Computed values

[HSE06 on r2SCAN geometries] a-InGaZnO4 obtained at a quenching rate of 3 K ps⁻¹, O atom (bonded to 2 In and 1 Zn; 3.75 Å from the defect) at interstitial H (charge -1; as H on metal; nearest metals Zn at 1.8 Å, Zn at 2.0 Å, Ga at 2.0 Å, Ga at 2.8 Å and Zn at 3.1 Å) (remark: such values missed their lab check; a learned potential made the glass; usually not the lowest form at this charge): C_Q(¹⁷O) = 5.45 MHz